We ran harmonic transition-state theory on optB88-vdW//rev-vdW-DF2 on bond cleavage in NH3* yielding NH2* and H* on the (111) facet of Ir after preadsorption of 1.2 C5H4Et per nm² (supercell area of 1.61 nm²) (remark: the same calculation in rev-vdW-DF2 missed its lab check on clean surfaces' barriers) and found that its log10 of the forward rate constant in s⁻¹ (200 °C) is 1.9, its log10 of the forward rate constant in s⁻¹ (300 °C) is 3.7, its log10 of the forward rate constant in s⁻¹ (400 °C) is 5.1 and its log10 of the backward rate constant in s⁻¹ (300 °C, per site at unit coverages) is 7.5.

When H atom transfer from adsorbed AlH(CH3)F to the Al-terminated Al3Ta(110) surface, leaving Al(CH3)F* is calculated with harmonic transition-state theory on RPBE//rev-vdW-DF2, the log10 of the forward rate constant in s⁻¹ (200 °C) is 7.5, the log10 of the forward rate constant in s⁻¹ (300 °C) is 8.6, the log10 of the forward rate constant in s⁻¹ (400 °C) is 9.5 and the log10 of the reaction probability per collision from the gas (300 °C) is 0.0.

When the decomposition of adsorbed SiH2Cl2 to adsorbed SiH2Cl and adsorbed Cl on silicon-terminated TiSi(210) (indexed with b < c < a) is calculated with harmonic transition-state theory on RPBE//rev-vdW-DF2 (remark: it probably has a faster way to split), the log10 of the forward rate constant in s⁻¹ (200 °C) is 12.3, the log10 of the forward rate constant in s⁻¹ (300 °C) is 12.4, the log10 of the forward rate constant in s⁻¹ (400 °C) is 12.4, the log10 of the backward rate constant in s⁻¹ (300 °C, per site at unit coverages) is 8.3 and the log10 of the reaction probability per collision from the gas (300 °C) is -1.6.

We ran harmonic transition-state theory on RPBE//rev-vdW-DF2 on CHNH2* → CNH2* + H* on the Si-terminated C54-TiSi2(111) surface and found that its log10 of the forward rate constant in s⁻¹ (200 °C) is 6.5, its log10 of the forward rate constant in s⁻¹ (300 °C) is 7.8, its log10 of the forward rate constant in s⁻¹ (400 °C) is 8.7 and its log10 of the backward rate constant in s⁻¹ (300 °C, per site at unit coverages) is 10.4.

We ran harmonic transition-state theory on optB88-vdW//rev-vdW-DF2 on the reaction CCHCHC* → CCHCC* + H* on W(110) (remark: the same calculation in rev-vdW-DF2 missed its lab check on barriers) and found that its log10 of the forward rate constant in s⁻¹ (200 °C) is 2.7, its log10 of the forward rate constant in s⁻¹ (300 °C) is 4.5, its log10 of the forward rate constant in s⁻¹ (400 °C) is 5.7 and its log10 of the backward rate constant in s⁻¹ (300 °C, per site at unit coverages) is 3.8.

When the dissociation of adsorbed MoCl2 into adsorbed MoCl and Cl on Mo(110) is calculated with harmonic transition-state theory on r²SCAN+rVV10//rev-vdW-DF2 (remark: the same calculation in rev-vdW-DF2 missed its lab check on barriers), the log10 of the forward rate constant in s⁻¹ (200 °C) is 9.1, the log10 of the forward rate constant in s⁻¹ (300 °C) is 9.8, the log10 of the forward rate constant in s⁻¹ (400 °C) is 10.2 and the log10 of the backward rate constant in s⁻¹ (300 °C, per site at unit coverages) is 9.6.

We ran harmonic transition-state theory on RPBE//rev-vdW-DF2 on the reaction cyclo[C(CH(CH2)2)CHCC(CH3)(O)CHCH]* + O* → cyclo[C(CH(CH2)2)CCHC(CH3)(O)CCH]* + OH* on Ru(10-15) and found that its log10 of the forward rate constant in s⁻¹ (200 °C, per site at unit coverages) is -1.5, its log10 of the forward rate constant in s⁻¹ (300 °C, per site at unit coverages) is 1.0, its log10 of the forward rate constant in s⁻¹ (400 °C, per site at unit coverages) is 2.8 and its log10 of the backward rate constant in s⁻¹ (300 °C, per site at unit coverages) is 3.5.

When scission of surface-bound Al(CH3)2ClI into surface-bound Al(CH3)ClI and CH3 on the Al/Sc termination of Al3Sc(111) is calculated with harmonic transition-state theory on r²SCAN+rVV10//rev-vdW-DF2 (remark: the same calculation in rev-vdW-DF2 missed its lab check on barriers; a lower path, on which other bonds change too, may exist; the saddle is mainly another motion than the bond's breaking), the log10 of the forward rate constant in s⁻¹ (200 °C) is 1.0, the log10 of the forward rate constant in s⁻¹ (300 °C) is 2.8, the log10 of the forward rate constant in s⁻¹ (400 °C) is 4.1 and the log10 of the backward rate constant in s⁻¹ (300 °C, per site at unit coverages) is -0.5.

When *Al(Me-amd)Cl → *AlCl + *Me-amd on RhAl(110) (Al/Rh termination) (Me-amd: N,N'-dimethylacetamidinate) is calculated with harmonic transition-state theory on optB88-vdW//rev-vdW-DF2 (remark: the same calculation in rev-vdW-DF2 missed its lab check on barriers), the log10 of the forward rate constant in s⁻¹ (200 °C) is 7.8, the log10 of the forward rate constant in s⁻¹ (300 °C) is 8.5, the log10 of the forward rate constant in s⁻¹ (400 °C) is 8.9 and the log10 of the backward rate constant in s⁻¹ (300 °C, per site at unit coverages) is 11.7.

We ran harmonic transition-state theory on optB88-vdW//rev-vdW-DF2 on the reaction SiCl2I2* → SiClI2* + Cl* on Si-terminated CoSi2(111) (remark: the same calculation in rev-vdW-DF2 missed its lab check on barriers) and found that its log10 of the forward rate constant in s⁻¹ (200 °C) is 3.3, its log10 of the forward rate constant in s⁻¹ (300 °C) is 5.1, its log10 of the forward rate constant in s⁻¹ (400 °C) is 6.4, its log10 of the backward rate constant in s⁻¹ (300 °C, per site at unit coverages) is -1.8 and its log10 of the reaction probability per collision from the gas (300 °C) is -6.5.

We ran harmonic transition-state theory on optB88-vdW//rev-vdW-DF2 on the dissociation of adsorbed BCl2 into adsorbed BCl and Cl on Rh(211) (remark: the same calculation in rev-vdW-DF2 missed its lab check on barriers) and found that its log10 of the forward rate constant in s⁻¹ (200 °C) is 12.6, its log10 of the forward rate constant in s⁻¹ (300 °C) is 12.6, its log10 of the forward rate constant in s⁻¹ (400 °C) is 12.6 and its log10 of the backward rate constant in s⁻¹ (300 °C, per site at unit coverages) is 1.9.

We ran harmonic transition-state theory on rev-vdW-DF2 on the reaction SiOCH(CH2N(CH3)2)(CH3)* → dmap* + Si* on Cu(111) (dmap: 1-dimethylamino-2-propoxide) (remark: this method missed its lab check on barriers) and found that its log10 of the forward rate constant in s⁻¹ (200 °C) is 0.7, its log10 of the forward rate constant in s⁻¹ (300 °C) is 2.8, its log10 of the forward rate constant in s⁻¹ (400 °C) is 4.3 and its log10 of the backward rate constant in s⁻¹ (300 °C, per site at unit coverages) is 9.5.

We ran harmonic transition-state theory on optB88-vdW//rev-vdW-DF2 on the Langmuir–Hinshelwood reaction Si3H8* + F* → SiH3SiH2SiH2* + HF* on the Si termination of IrSi(011) (axis convention b < a < c) (remark: the same calculation in rev-vdW-DF2 missed its lab check on barriers) and found that its log10 of the forward rate constant in s⁻¹ (200 °C, per site at unit coverages) is -4.8, its log10 of the forward rate constant in s⁻¹ (300 °C, per site at unit coverages) is -1.8 and its log10 of the forward rate constant in s⁻¹ (400 °C, per site at unit coverages) is 0.3.

We ran harmonic transition-state theory on r²SCAN+rVV10//rev-vdW-DF2 on the decomposition CH2CHC* → CHCHC* + H* over Al-terminated γ-TiAl(110) (remark: the same calculation in rev-vdW-DF2 missed its lab check on barriers; the slab's lower magnetic state isn't used) and found that its log10 of the forward rate constant in s⁻¹ (200 °C) is 6.0, its log10 of the forward rate constant in s⁻¹ (300 °C) is 7.2, its log10 of the forward rate constant in s⁻¹ (400 °C) is 8.0 and its log10 of the backward rate constant in s⁻¹ (300 °C, per site at unit coverages) is 2.4.

We ran harmonic transition-state theory on r²SCAN+rVV10//rev-vdW-DF2 on the dissociation of adsorbed CH3O into adsorbed HCHO and H on the Al/Ir-terminated IrAl(110) surface (remark: the same calculation in rev-vdW-DF2 missed its lab check on barriers) and found that its log10 of the forward rate constant in s⁻¹ (200 °C) is 4.5, its log10 of the forward rate constant in s⁻¹ (300 °C) is 5.9, its log10 of the forward rate constant in s⁻¹ (400 °C) is 6.9 and its log10 of the backward rate constant in s⁻¹ (300 °C, per site at unit coverages) is 4.7.

When the reaction N(CH3)2* + N2H4* → HN(CH3)2* + NH2NH* on N-terminated ε-TaN(10-11) is calculated with harmonic transition-state theory on RPBE//rev-vdW-DF2, the log10 of the forward rate constant in s⁻¹ (200 °C, per site at unit coverages) is 9.4, the log10 of the forward rate constant in s⁻¹ (300 °C, per site at unit coverages) is 9.9, the log10 of the forward rate constant in s⁻¹ (400 °C, per site at unit coverages) is 10.3 and the log10 of the backward rate constant in s⁻¹ (300 °C, per site at unit coverages) is 5.4.

We ran harmonic transition-state theory on r²SCAN+rVV10//rev-vdW-DF2 on loss of one F atom from adsorbed WO2F2 to the surface, forming WO2F* and F*, on Si-terminated WSi2(112) in the tetragonal phase (remark: the same calculation in rev-vdW-DF2 missed its lab check on barriers; the barrier may be too low, as DFT didn't follow the whole path) and found that its log10 of the forward rate constant in s⁻¹ (200 °C) is 8.0, its log10 of the forward rate constant in s⁻¹ (300 °C) is 8.7, its log10 of the forward rate constant in s⁻¹ (400 °C) is 9.3, its log10 of the backward rate constant in s⁻¹ (300 °C, per site at unit coverages) is -0.2 and its log10 of the reaction probability per collision from the gas (300 °C) is 0.0.

We ran harmonic transition-state theory on RPBE//rev-vdW-DF2 on the reaction HCl* → Cl* + H* on Si-terminated NiSi2(111) and found that its log10 of the forward rate constant in s⁻¹ (200 °C) is 8.1, its log10 of the forward rate constant in s⁻¹ (300 °C) is 8.7, its log10 of the forward rate constant in s⁻¹ (400 °C) is 9.1, its log10 of the backward rate constant in s⁻¹ (300 °C, per site at unit coverages) is -0.6 and its log10 of the reaction probability per collision from the gas (300 °C) is -5.4.

When the reaction Al(C2H5)2(Cp)* → Al(C2H5)2* + (Cp)* on Al/Co-terminated CoAl(110) is calculated with harmonic transition-state theory on r²SCAN+rVV10//rev-vdW-DF2 (remark: the same calculation in rev-vdW-DF2 missed its lab check on barriers; the program warned about an electronic state; no saddle was found on the path; the slab's lower magnetic state isn't used), the log10 of the forward rate constant in s⁻¹ (200 °C) is 7.1, the log10 of the forward rate constant in s⁻¹ (300 °C) is 8.6, the log10 of the forward rate constant in s⁻¹ (400 °C) is 9.6, the log10 of the backward rate constant in s⁻¹ (300 °C, per site at unit coverages) is 10.2 and the log10 of the reaction probability per collision from the gas (300 °C) is 0.0.

We ran harmonic transition-state theory on RPBE//rev-vdW-DF2 on adsorbed Al(CH3)3Cl + adsorbed Cu → adsorbed Al(CH3)2Cl + adsorbed Cu(CH3) on Al-terminated θ-CuAl2(001) (remark: the surface itself rearranges; the saddle is only one stage's, and another may be higher; DFT didn't follow the whole path) and found that its log10 of the forward rate constant in s⁻¹ (200 °C, per site at unit coverages) is 10.4, its log10 of the forward rate constant in s⁻¹ (300 °C, per site at unit coverages) is 10.9 and its log10 of the forward rate constant in s⁻¹ (400 °C, per site at unit coverages) is 11.3.

When fluorine transfer from adsorbed SiClF2 to the Si-terminated (10-11) surface of hexagonal MoSi2 to form adsorbed SiClF is calculated with harmonic transition-state theory on optB88-vdW//rev-vdW-DF2 (remark: the same calculation in rev-vdW-DF2 missed its lab check on barriers), the log10 of the forward rate constant in s⁻¹ (200 °C) is 11.6, the log10 of the forward rate constant in s⁻¹ (300 °C) is 11.7, the log10 of the forward rate constant in s⁻¹ (400 °C) is 11.8 and the log10 of the backward rate constant in s⁻¹ (300 °C, per site at unit coverages) is 10.3.

We ran harmonic transition-state theory on RPBE//rev-vdW-DF2 on the reaction iPr-amd* + O* → CH3CH(CH2)NC(CH3)NCH(CH3)CH3* + OH* on Co(0001) (iPr-amd: N,N'-diisopropylacetamidinate) and found that its log10 of the forward rate constant in s⁻¹ (200 °C, per site at unit coverages) is -6.7, its log10 of the forward rate constant in s⁻¹ (300 °C, per site at unit coverages) is -3.4, its log10 of the forward rate constant in s⁻¹ (400 °C, per site at unit coverages) is -1.1 and its log10 of the backward rate constant in s⁻¹ (300 °C, per site at unit coverages) is 2.0.

When the reaction CpH* → (Cp)* + H* on Al/Ni-terminated NiAl(110) precovered with 6.4 Al(CH3) per nm² (supercell area of 0.94 nm²) is calculated with harmonic transition-state theory on RPBE//rev-vdW-DF2 (remark: the layer rearranges into a higher form than its reference, and a lower one may exist; the reactant is unbound in this method, so this means little), the log10 of the forward rate constant in s⁻¹ (200 °C) is -31.0, the log10 of the forward rate constant in s⁻¹ (300 °C) is -23.7 and the log10 of the forward rate constant in s⁻¹ (400 °C) is -18.5.

When Ti(C2H4)F3* dissociation to TiF3* + C2H4* on Al3Ti(110)-Al is calculated with harmonic transition-state theory on RPBE//rev-vdW-DF2, the log10 of the forward rate constant in s⁻¹ (200 °C) is 4.8, the log10 of the forward rate constant in s⁻¹ (300 °C) is 6.3, the log10 of the forward rate constant in s⁻¹ (400 °C) is 7.3 and the log10 of the backward rate constant in s⁻¹ (300 °C, per site at unit coverages) is 11.9.

When the reaction NiO(Me-amd)* → Ni(Me-amd)* + O* on Ni(111) (Me-amd: N,N'-dimethylacetamidinate) is calculated with harmonic transition-state theory on rev-vdW-DF2 (remark: this method missed its lab check on barriers), the log10 of the forward rate constant in s⁻¹ (200 °C) is 8.7, the log10 of the forward rate constant in s⁻¹ (300 °C) is 9.5, the log10 of the forward rate constant in s⁻¹ (400 °C) is 10.0 and the log10 of the backward rate constant in s⁻¹ (300 °C, per site at unit coverages) is 11.7.

We ran harmonic transition-state theory on optB88-vdW//rev-vdW-DF2 on the transfer of one hydrogen atom from adsorbed Mo(NH)(PF3)2 to the Mo/N-terminated β-Mo2N(001) surface to leave adsorbed MoN(PF3)2 (remark: the same calculation in rev-vdW-DF2 missed its lab check on barriers) and found that its log10 of the forward rate constant in s⁻¹ (200 °C) is 2.9, its log10 of the forward rate constant in s⁻¹ (300 °C) is 4.9, its log10 of the forward rate constant in s⁻¹ (400 °C) is 6.3 and its log10 of the backward rate constant in s⁻¹ (300 °C, per site at unit coverages) is 4.8.

We ran harmonic transition-state theory on optB88-vdW//rev-vdW-DF2 on the reaction Co(tmeda)Cl2* + Si* → Co(tmeda)Cl* + SiCl* on Co/Si-terminated CoSi(100) precovered with 14.1 Si per nm² (1.56 nm² cell, tmeda: tetramethylethylenediamine) (remark: the same calculation in rev-vdW-DF2 missed its lab check on clean surfaces' barriers; the surface itself rearranges; an adsorbed state may be short-lived; may be too fast, as any rise to the separated fragments isn't counted) and found that its log10 of the forward rate constant in s⁻¹ (200 °C, per site at unit coverages) is 8.8, its log10 of the forward rate constant in s⁻¹ (300 °C, per site at unit coverages) is 9.7 and its log10 of the forward rate constant in s⁻¹ (400 °C, per site at unit coverages) is 10.3.

When the surface reaction COH(ads) → OH(ads) + C(ads) on Ru/Si-terminated, CsCl-structured RuSi(110) is calculated with harmonic transition-state theory on RPBE//rev-vdW-DF2 (remark: the surface itself rearranges), the log10 of the forward rate constant in s⁻¹ (200 °C) is 0.9, the log10 of the forward rate constant in s⁻¹ (300 °C) is 3.0 and the log10 of the forward rate constant in s⁻¹ (400 °C) is 4.4.

When H elimination from cyclo[CH2CH2CHCHCH]* on Pt(111) to give CpH* + H* is calculated with harmonic transition-state theory on rev-vdW-DF2 (remark: this method missed its lab check on barriers), the log10 of the forward rate constant in s⁻¹ (200 °C) is 7.0, the log10 of the forward rate constant in s⁻¹ (300 °C) is 8.0, the log10 of the forward rate constant in s⁻¹ (400 °C) is 8.8 and the log10 of the backward rate constant in s⁻¹ (300 °C, per site at unit coverages) is 5.1.

We ran harmonic transition-state theory on optB88-vdW//rev-vdW-DF2 on the surface reaction SiCH3* → CH3* + Si* on the Ni-terminated δ-Ni2Si(100) surface (axes b < a < c) (remark: the same calculation in rev-vdW-DF2 missed its lab check on barriers; the surface itself rearranges) and found that its log10 of the forward rate constant in s⁻¹ (200 °C) is 3.4, its log10 of the forward rate constant in s⁻¹ (300 °C) is 5.1, its log10 of the forward rate constant in s⁻¹ (400 °C) is 6.2 and its log10 of the backward rate constant in s⁻¹ (300 °C, per site at unit coverages) is 9.0.

We ran harmonic transition-state theory on rev-vdW-DF2 on the reaction AlH3(N(CH3)3)* → AlH3* + N(CH3)3* on Al-terminated RuAl(100) precovered with 1.9 tmm per nm² (1.07 nm² cell, tmm: trimethylenemethane) (remark: this method missed its lab check on clean surfaces' barriers; no saddle was found on the path; may be too fast, as any rise to the separated fragments isn't counted) and found that its log10 of the forward rate constant in s⁻¹ (200 °C) is 5.6, its log10 of the forward rate constant in s⁻¹ (300 °C) is 7.3, its log10 of the forward rate constant in s⁻¹ (400 °C) is 8.5 and its log10 of the reaction probability per collision from the gas (300 °C, if the layer doesn't block it) is 0.0.